When the reaction Ru(PhEt)(chd)* → Ru(PhEt)* + chd* on Ru(0001) (PhEt: ethylbenzene, chd: 1,3-cyclohexadiene) is calculated with rev-vdW-DF2 (remark: this method missed its lab check; the path may rise further; only an estimate, as no saddle converged), the activation barrier from the adsorbed reactant is 1.75 eV and the energy of the transition state relative to the gas-phase reactant is -0.19 eV.
We ran optB88-vdW//rev-vdW-DF2 on direct CO dissociation (CO* → C* + O*) on O-covered Mo(110) with 10.7 O adatoms per nm² before reaction (surface cell area 1.12 nm²) (remark: the same calculation in rev-vdW-DF2 missed its lab check on clean surfaces' barriers; the layer has a lower arrangement that the search missed; the layer rearranges into a higher form than its reference, and a lower one may exist) and found that its activation barrier from the adsorbed reactant is 1.23 eV, its reverse activation barrier from the separately adsorbed products is 2.51 eV and its energy of the transition state less that on the clean surface, both relative to the gas is 0.72 eV.